* BaGaAlTe4, (100) film, about 8 Å thick (on the ordered crystal's own axes): PBEsol electron affinity 3.83 eV
* PoS [P1, #1]: HSE06 computed widest gap near the Fermi level 0.976 eV, computed gap between filled and empty levels 0.976 eV